When Li11Ti5O16 [P-1] is calculated with DFT-r2SCAN, the shear modulus is 71 GPa and the Young's modulus is 176 GPa.
When Nb2W3Ir [P4/mmm] is calculated with DFT-r2SCAN, the shear modulus is 104 GPa and the Young's modulus is 278 GPa.
When ZrGaAlGe [I-4m2] is calculated with DFT-r2SCAN, the shear modulus is 72 GPa and the Young's modulus is 176 GPa.
We ran DFT-r2SCAN on CsCl-type CoBe and found that its shear modulus is 119 GPa and its Young's modulus is 299 GPa.
We ran DFT-r2SCAN on CsScS2 [I-42d] and found that its shear modulus is 5 GPa and its Young's modulus is 14 GPa.
We ran DFT-r2SCAN on Be2TiN2 [P63/mmc] and found that its shear modulus is 221 GPa and its Young's modulus is 511 GPa.
We ran r2SCAN+D4 on Lu3C [P-3m1] and found that its shear modulus is 38 GPa and its Young's modulus is 96 GPa.
We ran r2SCAN+U on NaCrMo2O8 [C2/c] and found that its shear modulus is 23 GPa and its Young's modulus is 57 GPa.
When AlSiCN [P3m1] is calculated with DFT-r2SCAN, the shear modulus is 157 GPa and the Young's modulus is 380 GPa.
We ran DFT-r2SCAN on CuMgPS4 [I-4] and found that its shear modulus is 19 GPa and its Young's modulus is 50 GPa.
We ran DFT-r2SCAN on Hf2WO6F2 [Cmm2] and found that its shear modulus is 78 GPa and its Young's modulus is 201 GPa.
When Ca2Ir5Ga2 [R-3m] is calculated with DFT-r2SCAN, the shear modulus is 78 GPa and the Young's modulus is 203 GPa.